Calculations on an O atom (bonded to 3 In; 3.35 Å from the defect) at interstitial H (charge -1; as a hydroxyl; nearest metals Zn at 2.5 Å, In at 2.7 Å, In at 2.7 Å, Ga at 2.9 Å and Ga at 3.6 Å) in a-InGaZnO$_{4}$ at a low density of 4.75 g/cm³ with LAK on r²SCAN geometries (remark: such values missed their lab check; a learned potential made the glass; it may ionize in a larger cell; metals trap two of the electrons, and in HSE06 such forms are almost never as stable as charge +1) yield a ¹⁷O quadrupole coupling constant (C_Q) of 5.17 MHz.